Task: estimate the PBEsol result for ordered MgSnP₁.₅As₀.₅ (C2, monoclinic).
Answer: heat of formation -0.29 eV/atom

Q: What does r2SCAN give for Ga4AlN2As3 (Imm2)?
A: The me* is 0.07 mₑ.

Task: estimate the r2SCAN+rVV10 result for AlCo₂Ta₂ (P4/mbm, tetragonal) (remark: doubtful: it includes the strain energy of another functional's geometry).
Answer: heat of formation -0.23 eV/atom

Q: What does r2SCAN give for NiS₄Ti₂ (C2/m, monoclinic)?
A: The average volume per atom is 16.0 A^3/atom.

Q: What does PBEsol+D3(BJ) give for ordered Mg₀.₂₅Hg₀.₇₅S₀.₅Se₀.₅ (R3m, rhombohedral)?
A: The G_Hill is 10.03 GPa, the VRH-averaged elastic modulus E is 28.50 GPa, the single-crystal elastic constant C11 is 78.98 GPa, the single-crystal elastic constant C12 is 53.87 GPa, the single-crystal elastic constant C13 is 47.92 GPa and the single-crystal elastic constant C33 is 81.83 GPa.

Task: estimate the r2SCAN result for ordered Sr₁.₅Ca₂.₅NiS₆ (R32, rhombohedral) (-1.6% biaxial strain parallel to (112̄0)).
Answer: calculated Eg^dir 0.461 eV

Q: What does r2SCAN give for RbCuInF6 (P312)?
A: The optical reflectivity at a wavelength of 589 nm is 3.448 %, the index of refraction at 589 nm is 1.456, the k (589 nm) is 0.012, the index of refraction at 193 nm is 1.545 and the k (193 nm) is 0.037.

Q: What does PET-OMAD-S (machine-learned potential) give for CdPbSSe (P2/m, monoclinic) (remark: without LO-TO splitting)?
A: The highest Γ-point phonon frequency is 229 1/cm.

Q: What does PBEsol give for rutile-type tantalum dioxide?
A: The heat of formation is -2.65 eV/atom.

Q: What does HSE06 give for ZrSb (P213)?
A: The average volume per atom is 22.4 A^3/atom.

Q: What does WC give for GaNiO₃ (P6₃/mmc, hexagonal)?
A: The magnetization M is 0.20 μB/atom.

Q: What does HSE06 give for Sc3PtMn2 (P4/mmm)?
A: The lowest zone-center optical phonon frequency (negative if imaginary) is 85.52 1/cm.

Task: estimate the SCAN+rVV10 result for Hf₄S (Pm3̄m, cubic).
Answer: electronic density of states near the Fermi level (within about 0.2 eV) 0.626 states/eV per atom

Task: estimate the r2SCAN result for Bi₂LaY (P4/mmm, tetragonal).
Answer: K0 54 GPa

Task: estimate the r2SCAN-L result for CaCu₂Ge₂Sc (P3̄m1, trigonal) (remark: doubtful: it includes the strain energy of another functional's geometry).
Answer: heat of formation -0.58 eV/atom

Q: What does SevenNet-0 (machine-learned potential) give for Se₂SnTe₄W₂ (P3m1, trigonal) (remark: doubtful: it includes the strain energy of another functional's geometry)?
A: The heat of formation is -0.17 eV/atom.